First-principles data

At the r²SCAN level, oxygen diffusing interstitially in molybdenum (Im-3m) (at the highest-energy saddle point for 3D diffusion, O coordinated by 4 Mo) shows a d_min(O-Mo) of 1.95 angstrom, a separation of the oxygen atom from the closest ideal O-neighboring molybdenum lattice site of 1.73 angstrom and an O hop length of 1.26 angstrom.